r2SCAN meta-GGA gives VPSe (Immm, orthorhombic) a lattice constant a of 3.372 Å, a lattice constant b of 4.721 Å, a lattice constant c of 11.69 Å, a density of 5.744 g/cm³, a mean distance to the nearest neighbour of 2.464 Å and a shortest distance from V to its first shell of neighbours of 2.503 Å.